* low-density a-InGaZnO4 (ρ = 5.53 g/cm³), O atom (bonded to 1 Ga and 2 Zn; 2.73 Å from the defect) at interstitial H (charge -1; as H on metal; nearest metals Zn at 1.7 Å, Zn at 1.7 Å, Ga at 3.3 Å, Zn at 3.5 Å and In at 3.7 Å): r2SCAN (remark: such values missed their lab check; a learned potential made the glass; usually not the lowest form at this charge) ¹⁷O quadrupolar coupling constant C_Q 5.75 MHz, EFG asymmetry parameter η 0.56